DFT results

MoCl5 on the clean rutile TiO2(110) surface, coverage 0.87 per nm², intact by ωB97M-V//r2SCAN+rVV10 (remark: not checked against measurements; depends on the slab's thickness; at best metastable, as a reacted form is lower in r2SCAN+rVV10) → adsorption energy, negative when adsorption is favourable -1.06 eV
CH2CCH2 on CH3C-precovered Ir(111) (6.2 CH3C/nm²), 1.61 nm² cell by optB88-vdW//rev-vdW-DF2 (remark: the same calculation in rev-vdW-DF2 missed its lab check on clean surfaces) → surface binding energy of the adsorbate, E_b (negative if bound) -1.63 eV
Mo((CH3)3CN)2(N(CH3)2)2 adsorbed on Si-terminated tetragonal MoSi2(112) precovered with 4.8 H per nm², 1.65 nm² cell by rev-vdW-DF2 (remark: this method missed its lab check on clean surfaces) → surface binding energy of the adsorbate, E_b (negative if bound) -2.85 eV, change in adsorption energy relative to the clean surface (positive = weaker binding) 0.23 eV
Ni(PF3)4 adsorbed on Al/Ni-terminated NiAl(110) precovered with 4.9 C2H5 per nm², 1.64 nm² cell by RPBE//rev-vdW-DF2 (remark: the same calculation in rev-vdW-DF2 missed its lab check on clean surfaces) → surface binding energy of the adsorbate, E_b (negative if bound) 0.28 eV, change in adsorption energy relative to the clean surface (positive = weaker binding) 0.09 eV
enol tautomer of acetylacetone on pristine InAs(110), coverage 0.64 per nm², intact by rev-vdW-DF2//r2SCAN+rVV10 (remark: the same calculation in r2SCAN+rVV10 missed its lab check) → adsorption energy, negative when adsorption is favourable -0.81 eV
acetic acid adsorbed on β-Si3N4(10-10) with 4.5 NH2 and 4.5 NH per nm², coverage 0.76 per nm², intact by rev-vdW-DF2//r2SCAN+rVV10 (remark: not checked against measurements) → adsorption energy, negative when adsorption is favourable -0.91 eV
C2H2 adsorbed on (110)-oriented, Al/Co-terminated CoAl after prior adsorption of 4.4 CO per nm², 0.91 nm² cell by r2SCAN+rVV10//rev-vdW-DF2 (remark: the same calculation in rev-vdW-DF2 missed its lab check on clean surfaces; the energy of spin polarization is rev-vdW-DF2's; the slab's lower magnetic state isn't used) → surface binding energy of the adsorbate, E_b (negative if bound) -3.43 eV, change in adsorption energy relative to the clean surface (positive = weaker binding) 0.05 eV
CH3CH2I on Rh(111) with 5.0 preadsorbed I atoms per nm², 1.01 nm² cell by r2SCAN+rVV10//rev-vdW-DF2 (remark: the same calculation in rev-vdW-DF2 missed its lab check on clean surfaces; the slab's lower magnetic state isn't used) → surface binding energy of the adsorbate, E_b (negative if bound) -0.73 eV, change in adsorption energy relative to the clean surface (positive = weaker binding) 0.84 eV
MoO2Cl2 adsorbed on GaAs(110), with one OH on each top Ga and one H on each top As, coverage 0.74 per nm², intact by r2SCAN+rVV10 (remark: not checked against measurements; the surface is metastable, as it has a lower form; at best metastable, as a reacted form is lower in r2SCAN+rVV10) → adsorption energy, negative when adsorption is favourable -1.29 eV
Ru(cymene)(tmm) adsorbed on Ru(0001) precovered with 7.5 CO per nm², 1.59 nm² cell, cymene: p-cymene, tmm: trimethylenemethane by rev-vdW-DF2 (remark: this method missed its lab check on clean surfaces) → surface binding energy of the adsorbate, E_b (negative if bound) -1.83 eV, change in adsorption energy relative to the clean surface (positive = weaker binding) -0.04 eV
ZnEt2 adsorbed on fluorinated rutile SnO2(110), with 4.7 terminal F and 4.7 bridging F per nm², coverage 0.78 per nm², intact by RPBE-D3//r2SCAN+rVV10 (remark: not checked against measurements; the gap nearly closes, so it's sensitive to the cell and method; depends on the slab's thickness; at best metastable, as a reacted form is lower in r2SCAN+rVV10) → adsorption energy, negative when adsorption is favourable -1.66 eV
NH3 on Mo(321) with 7.2 preadsorbed Br atoms per nm², 1.11 nm² cell by optB88-vdW//rev-vdW-DF2 (remark: the same calculation in rev-vdW-DF2 missed its lab check on clean surfaces) → surface binding energy of the adsorbate, E_b (negative if bound) -1.10 eV, change in adsorption energy relative to the clean surface (positive = weaker binding) 0.09 eV
ClF3 adsorbed on GaN(0001), with OH on three in four of the top Ga atoms and H2O on the rest, coverage 0.95 per nm², intact by HSE06-D3//r2SCAN+rVV10 (remark: not checked against measurements; the slab has an unscreened polarization field; the surface is metastable, as it has a lower form; at best metastable, as a reacted form is lower in r2SCAN+rVV10) → adsorption energy, negative when adsorption is favourable -0.71 eV
SiH4/Si-terminated CoSi2(111) with an Cl precoverage of 9.9 nm⁻², 1.12 nm² cell by r2SCAN+rVV10//rev-vdW-DF2 (remark: the same calculation in rev-vdW-DF2 missed its lab check on clean surfaces; the surface itself rearranges; the layer has a lower arrangement that the search missed; may include a further rebuilding of the surface) → surface binding energy of the adsorbate, E_b (negative if bound) -0.18 eV, change in adsorption energy relative to the clean surface (positive = weaker binding) 0.02 eV
BCl3 adsorbed on 4H-SiC(000-1), with one H on each top C atom, coverage 1.02 per nm², intact by r2SCAN+rVV10 (remark: not checked against measurements) → adsorption energy, negative when adsorption is favourable -0.32 eV
OH on fluorinated h-La2O3(0001) (15.0 F/nm²), coverage 0.83 per nm², intact by RPBE-D3//r2SCAN+rVV10 (remark: not checked against measurements; one of several forms of this termination; the surface is metastable, as it has a lower form; a bond of the surface opens) → adsorption energy, negative when adsorption is favourable -1.47 eV
WCl5 adsorbed on fluorinated β-Ga2O3(010), with 2.9 terminal F and 8.7 bridging F per nm², coverage 0.73 per nm², intact by HSE06-D3//r2SCAN+rVV10 (remark: not checked against measurements; the surface is metastable, as it has a lower form; at best metastable, as a reacted form is lower in r2SCAN+rVV10; a bond of the surface opens) → adsorption energy, negative when adsorption is favourable -2.27 eV
atomic N adsorbed on hydroxylated α-Al2O3(1-102), with 4.1 terminal OH and 4.1 bridging OH per nm², coverage 0.82 per nm² by HSE06-D3//r2SCAN+rVV10 (remark: not checked against measurements; at best metastable, as a reacted form is lower in r2SCAN+rVV10; a bond of the surface opens) → adsorption energy, negative when adsorption is favourable -1.17 eV, E_ads (vs. ½ N2) 3.73 eV
octafluorocyclobutane adsorbed on bare Ni(111), coverage 1.20 per nm², intact by r2SCAN+rVV10 (remark: this method missed its lab check) → adsorption energy, negative when adsorption is favourable -0.42 eV
SiH2I2 adsorbed on Si-terminated MnP-type RhSi(011) (axes b < a < c) precovered with 8.8 Cl per nm², 1.58 nm² cell by rev-vdW-DF2 (remark: this method missed its lab check on clean surfaces) → surface binding energy of the adsorbate, E_b (negative if bound) -0.72 eV
TiCpCl3 adsorbed on Si-terminated C54-TiSi2(111) precovered with 8.8 Si per nm², 1.82 nm² cell by rev-vdW-DF2 (remark: this method missed its lab check on clean surfaces; the search may have missed a lower arrangement of the layer) → surface binding energy of the adsorbate, E_b (negative if bound) -0.68 eV
HNMe2 adsorbed on bare Ge(111), with adatoms and rest atoms (2×2), coverage 0.60 per nm², intact by RPBE-D3//r2SCAN+rVV10 (remark: the same calculation in r2SCAN+rVV10 missed its lab check) → adsorption energy, negative when adsorption is favourable -0.52 eV
CH4 adsorbed on bare zinc-blende ZnS(110), coverage 0.82 per nm², intact by r2SCAN+rVV10 (remark: this method missed its lab check) → adsorption energy, negative when adsorption is favourable -0.22 eV
C2H5SH* on clean TiC(100), coverage 0.82 per nm², intact by r2SCAN+rVV10 (remark: this method missed its lab check; at best metastable, as a reacted form is lower in r2SCAN+rVV10) → adsorption energy, negative when adsorption is favourable -0.83 eV
adsorbed O2 on clean IrO2(110), coverage 0.83 per nm², intact by vdW-DF2 (remark: the same calculation in r2SCAN+rVV10 missed its lab check; the thin slab distorts) → adsorption energy, negative when adsorption is favourable -1.58 eV
SiH2(NHtBu)2 adsorbed on Si0.5Ge0.5(100), with OH on each dimer's Si and H on its Ge, on alternate sides of the row, coverage 0.41 per nm², intact by RPBE-D3//r2SCAN+rVV10 (remark: not checked against measurements; one random arrangement of the alloy) → adsorption energy, negative when adsorption is favourable -0.97 eV
Ru(CO)4 adsorbed on Al-terminated RuAl(100) precovered with 13.0 H per nm², 1.07 nm² cell by rev-vdW-DF2 (remark: this method missed its lab check on clean surfaces; the layer rearranges into a higher form than its reference, and a lower one may exist; it may split as it lands) → surface binding energy of the adsorbate, E_b (negative if bound) -2.97 eV, change in adsorption energy relative to the clean surface (positive = weaker binding) 0.11 eV
EtSH adsorbed on bare tetragonal W2N(001), of the β-Mo2N type, coverage 0.68 per nm², intact by vdW-DF2 (remark: the same calculation in r2SCAN+rVV10 missed its lab check; the surface is metastable, as it has a lower form; at best metastable, as a reacted form is lower in r2SCAN+rVV10) → adsorption energy, negative when adsorption is favourable -1.19 eV
SiH3(NMe2) adsorbed on bare Si(111), with adatoms and rest atoms (2×2), coverage 0.65 per nm², intact by r2SCAN+rVV10 (remark: this method missed its lab check; at best metastable, as a reacted form is lower in r2SCAN+rVV10) → adsorption energy, negative when adsorption is favourable -1.25 eV
I adatom on Br-precovered, Si-terminated Mo3Si(110) (7.4 Br/nm²), 1.35 nm² cell by rev-vdW-DF2 (remark: this method missed its lab check on clean surfaces; the layer rearranges into a higher form than its reference, and a lower one may exist) → surface binding energy of the adsorbate, E_b (negative if bound) -1.45 eV, change in adsorption energy relative to the clean surface (positive = weaker binding) 1.11 eV
EtCOOH adsorbed on bare monoclinic ZrO2(-111), coverage 0.75 per nm², intact by rev-vdW-DF2//r2SCAN+rVV10 (remark: at best metastable, as a reacted form is lower in r2SCAN+rVV10; a bond of the surface opens) → adsorption energy, negative when adsorption is favourable -1.59 eV
ZrCl4-adsorbed slab of hydroxylated tetragonal SrTiO3(001), SrO-ended, with 3.3/nm² OH bridging pairs of Sr and 3.3/nm² lattice OH, coverage 0.83 per nm², intact by RPBE-D3//r2SCAN+rVV10 (remark: not checked against measurements; the real surface's reconstruction is left out; the surface is metastable, as it has a lower form; a bond of the surface opens) → adsorption energy, negative when adsorption is favourable -3.31 eV